Calculated properties

Calculations on negative charge carriers (e⁻) in Bi2Ba5O10 [Cc] with HSE06+SOC yield a peak relaxation-time-normalized power factor at room temperature of 3.0 ×10¹⁰ W/(m K² s), a peak relaxation-time-normalized power factor at 600 K of 6.6 ×10¹⁰ W/(m K² s) and a peak relaxation-time-normalized power factor at 900 K of 9.0 ×10¹⁰ W/(m K² s).
With r2SCAN+rVV10, we obtain for Fm-3m Au(111) on F-43m ZnS(111)A a minimum distance across the interface d_min of 2.66 Å and an interface dipole barrier of 0.67 eV.
Calculations on MgBiIO6 [P312] with DFT-r2SCAN yield a Bi RMS displacement per axis at 298 K of 0.078 Å, a Mg RMS displacement per axis at 298 K of 0.077 Å, an I RMS displacement per axis at 298 K of 0.059 Å and an O RMS displacement per axis at 298 K of 0.087 Å.
With r2SCAN+U, we obtain for MnInVF6 [C2] a r.m.s. amplitude of vibration of vanadium parallel to the a axis at 298 K of 0.120 Å, an RMS atomic displacement (V, b axis, 298 K) of 0.121 Å, a root-mean-square displacement of vanadium along the c axis at 298 K of 0.163 Å, a r.m.s. amplitude of vibration of fluorine parallel to the a axis at 298 K of 0.174 Å, an RMS atomic displacement (F, b axis, 298 K) of 0.169 Å and a root-mean-square displacement of fluorine along the c axis at 298 K of 0.198 Å.
Calculations on electrons in Li2BaCd2Ge2 [R-3m] with HSE06+SOC yield a peak relaxation-time-normalized power factor at 600 K of 4.5 ×10¹⁰ W/(m K² s).
With r2SCAN+rVV10, we obtain for Sc(0001) on SiO2(111) (α-cristobalite structure) an interface distance d_int of 0.98 Å.
Calculations on AlGaAs2(110) covered by Ta with DFT-r2SCAN yield an interfacial energy γ of 0.61 J/m².
With HSE06+SOC, we obtain for bismuth monotelluride [P-3m1] an undoped electrical conductivity over relaxation time along the c axis at room temperature of 1.5 ×10¹⁸ per Ω m s, an undoped electrical conductivity over relaxation time along the c axis at 600 K of 2.3 ×10¹⁸ per Ω m s and an undoped electrical conductivity over relaxation time along the c axis at 900 K of 3.8 ×10¹⁸ per Ω m s.
Calculations on PtNiV [Pmmn] with DFT-r2SCAN yield an EFG asymmetry parameter η at the V site of 0.10.
Calculations on AuAgF3 [Pmmn] with r2SCAN shifted to the HSE06 gap yield an α_dir(589 nm) of 34 per μm.
Calculations on RhCo2 [C2/m] with r2SCAN+SOC yield an orbital contribution to the Rh magnetic moment with spins oriented along [1 0 0.73] of 0.065 μB and an orbital contribution to the Rh magnetic moment with spins oriented along [−0.13 0 1] of 0.061 μB.
Calculations on Ni8Co [I4/mmm] with DFT-r2SCAN yield an energy width ΔE of the hyperbolic window of 0.00 eV.
With DFT-r2SCAN, we obtain for AuCaSb [P63mc] a principal component of the electric field gradient at the gold site of 30.9 ×10²¹ V/m² and an EFG asymmetry parameter η at the Au site of 0.00.
With HSE06+SOC, we obtain for negative charge carriers (e⁻) in InKBr3 [P-3] a Seebeck coefficient (1e+21 cm⁻³ doping, 600 K) of -24 μV K⁻¹.
With r2SCAN+rVV10 with HSE06 band edges, we obtain for a Pt2Si3(10-10)/Pb2ZrTiO6(110) [perovskite (100)] stack (remark: this method failed a lab check: a barrier's change between two metals on one substrate) an n-type barrier height of 0.79 eV.
Calculations on GaNi6Ti [P4/mmm] with DFT-r2SCAN yield a spin wave stiffness parameter Dsw of 562 meV Å² and an A_exch of 1.4 pJ/m.
Calculations on Sr2PbO4-type cadmium stannate with r2SCAN+SOC (remark: The undoped crystal's own electrons and holes change the coefficient by 10 μV/K or more up to 10¹⁸ per cm³ at 900 K, and the second set's often at heavier doping and lower temperature too. Those values hang on the gap, and on giving electrons and holes the same relaxation time. r2SCAN usually makes a gap too narrow. HSE06 gives these bands a gap of 2.05 eV) yield an intrinsic carrier conc. (T = 600 K) of 1.7e+15 per cm³.
Calculations on InSe on GeBi2Te4 with r2SCAN+rVV10 with HSE06 band edges yield a conduction band discontinuity ΔEc (positive if higher in the top layer) of 0.723 eV.
With DFT-r2SCAN, we obtain for ZrFe2Ge [Fm-3m] a Curie–Weiss θ of -319 K.
Calculations on Co3K6Cl14 [P1] with r2SCAN+U+rVV10 shifted to the HSE06 gap yield a static refractive index n(0) of 1.77, an optical dielectric constant of 3.15, a n at 589 nm of 1.98, a birefringence Δn at long wavelengths of 0.046, a Δn(589 nm) of 0.145 and a lowest photon energy with direct absorption coefficient α_dir ≥ 1 μm⁻¹ of 1.73 eV.
With r2SCAN shifted to the HSE06 gap, we obtain for Ir5Sr6O15 [R32] a n at 589 nm of 4.34.
Calculations on Mn on Ga's site in chalcopyrite InGaP2 [I-42d] (in the growth that favours it most) with r2SCAN with HSE06 band edges (remark: further charges may be stable) yield a defect formation energy at mid-gap of 0.64 eV.
Calculations on Cr2Ba2FrF11 [I4/mmm] with r2SCAN+SOC yield a magnetocrystalline anisotropy constant of -0.030 MJ/m³ and a magnetic anisotropy ΔE of -0.026 meV per magnetic atom.
Calculations on Nb on Zr's site in cubic BaZrO3 [Pm-3m] with r2SCAN with HSE06 band edges (remark: further charges may be stable) yield an emission linewidth at room temperature for hole capture by the 0 charge state of 0.68 eV.